Computed values

ωB97X-D3(BJ) predicts that the gas-phase protolysis NiCl2 + HI → NiClI + HCl has a length of the reacting Ni–Cl bond in the first reactant of 2.07 Å, a Mayer bond order in reactant 1 of the Ni–Cl bond involved in the reaction of 1.15, a Ni partial charge in the first reactant (Hirshfeld scheme) of 0.41 e, a length of the reacting H–I bond in the second reactant of 1.61 Å and a H-I Mayer BO (reacting bond, reactant 2) of 0.99.